{"compound": "ZnHg2MgTe4", "space_group": "P3m1, no. 156", "system": "+1.12% [11-20]/[0001] shear strain", "method": "RS-DDH", "computed Eg^dir [eV]": 0.750}
{"compound": "ordered Sn0.125Ge0.875", "space_group": "R3, no. 146", "method": "WC", "remark": "doubtful: it includes the strain energy of another functional's geometry", "ΔHf [eV atom⁻¹]": 0.12}
{"compound": "Sc2GeN", "space_group": "P63/mmc", "method": "hybrid DFT (HSE06)", "lowest zone-centre optic mode frequency (negative when imaginary) [1/cm]": 90.93}
{"compound": "IrCo2", "space_group": "P-6m2, no. 187", "method": "optB88-vdW", "remark": "not the ground state", "volume per atom [Å3/atom]": 12.4}